formula; case; method; remark; result
non-crystalline In-Zn oxide of metal composition In:Zn = 1:2; 24 In atoms, defect-free, quenched sample 7; r²SCAN; "such values missed their lab check, which had only other elements; a learned potential made the glass"; "mean size of the quadrupole coupling C_Q of ¹¹⁵In (over all) 191 MHz; mean size of the quadrupole coupling C_Q of ¹¹⁵In (over the 8 bonded to 5 O) 189 MHz; mean size of the quadrupole coupling C_Q of ¹¹⁵In (over the 16 bonded to 6 O) 192 MHz"
amorphous In-Ga-Zn oxide (In:Ga:Zn = 1:2:1); 18 In atoms, defect-free, quenched sample 8; HSE06 on r2SCAN geometries; "such values missed their lab check, which had only other elements; a learned potential made the glass"; "mean size of the quadrupole coupling C_Q of ¹¹⁵In (over all) 229 MHz; mean size of the quadrupole coupling C_Q of ¹¹⁵In (over the 7 bonded to 5 O) 275 MHz; mean size of the quadrupole coupling C_Q of ¹¹⁵In (over the 11 bonded to 6 O) 199 MHz"